DFT results

DFT (r2SCAN) run on amorphous Hf53La38Zr9 oxynitride with 36% N (remark: a learned potential made the glass) finished: static dielectric constant = 23.2
r²SCAN+rVV10 run on a-Al₂O₃-HfO₂-Y₂O₃ (37.6 mol% Al₂O₃ and 12.8 mol% Y₂O₃, balance HfO₂) (remark: a learned potential made the glass) finished: density (d) = 5.966 g/cc, Young's modulus = 144 GPa, mean coordination of the cations = 5.46, average bond length d_avg = 2.023 angstrom, formation energy per atom = -3.52 eV per atom
DFT (r2SCAN) run on amorphous Si57H26N17 at 2.455 g/cm³ (remark: a learned potential made the glass) finished: static dielectric constant = 14.1
r²SCAN with HSE06's shift run on a-In₁₉Si₃₈Te₄₃ (remark: a learned potential made the glass) finished: n(1550 nm) = 4.082